Computed values

Formula; Case; Theory; Remark; Result
a-InGaZnO4 (low density, 5.53 g/cc); "Zn atom (with a share of the trapped electrons; neighbours O at 1.98, 2.20 and 2.23 Å; nearest metal Ga at 2.42 Å; 1.77 Å from the defect) at an O vacancy (charge 0; the missing O was bonded to 1 Ga and 2 Zn; nearest metals Ga at 1.4 Å, Zn at 1.8 Å, Ga at 2.9 Å, Zn at 3.1 Å and Ga at 3.8 Å)"; LAK on r²SCAN geometries; "such values missed their lab check; a learned potential made the glass"; "nuclear quadrupole coupling constant C_Q of ⁶⁷Zn -32.9 MHz; EFG asymmetry parameter η 0.12"
amorphous indium zinc oxide with an atomic In:Zn ratio of 1:3; "Zn atom (bonded to 4 O; 2.54 Å from the defect) at an O vacancy holding two H (charge +2; as one H on metal and a hydroxyl; the missing O was bonded to 2 In and 2 Zn; nearest metals Zn at 1.8 Å, Zn at 2.3 Å, In at 2.5 Å, In at 2.6 Å and Zn at 2.8 Å)"; HSE06 on r²SCAN geometries; "such values missed their lab check; a learned potential made the glass"; nuclear quadrupole coupling constant C_Q of ⁶⁷Zn 23.8 MHz